Calculated properties

[SevenNet-0 (machine-learned potential)] Zr₂HfN₃ in No. 10: compression modulus = 267 GPa
[MACE-MPA-0 (machine-learned potential)] Sn₂Cu₃Pd₃ in No. 25: compression modulus = 118 GPa
[optB88-vdW] MoSnSe₄ in No. 187: compression modulus = 40 GPa
[PET-OMat-S (machine-learned potential)] In₄Al₄Sb₅As₃ in No. 156: compression modulus = 46 GPa
[PBEsol] H₄NBr phase IV: compression modulus = 24 GPa [lab value: H4NBr (solid, Pm-3m): bulk modulus = 16.6 GPa]
[PET-OMat-S (machine-learned potential)] SnSSe in No. 160: compression modulus = 35 GPa
[PBE] wurtzite indium arsenide in No. 186: compression modulus = 48 GPa [lab value: InAs (zincblende, F-43m): bulk modulus = 57.9 GPa]
[MACE-MPA-0 (machine-learned potential)] ZnCdCaS₃ in No. 156: compression modulus = 45 GPa
[SevenNet-0 (machine-learned potential)] ScIn₃O₆ in No. 148, R3̄ configuration, 50% heteroatomic pairs: compression modulus = 156 GPa
[CHGNet 0.3.0 (machine-learned potential)] Ta3VO8 in P2/m: compression modulus = 141 GPa
[SevenNet-l3i5 (machine-learned potential)] ErS in Fm-3m (remark: not the ground state): compression modulus = 102 GPa [lab value: bulk modulus = 101.5 GPa (static compression)]
[PET-MAD-S 1.6+D3(BJ) (machine-learned potential)] Al₄Te₂SeS in No. 157: compression modulus = 24 GPa
[PBE] PbNbS₂ in No. 194: compression modulus = 71 GPa
[PET-OMat-S (machine-learned potential)] PtMn₄Fe₅ in No. 123: compression modulus = 171 GPa
[MACE-MPA-0 (machine-learned potential)] KMn2As2 in I4/mmm (remark: not the ground state): compression modulus = 31 GPa
[PBEsol] Al₃PSb₂ in No. 156: compression modulus = 61 GPa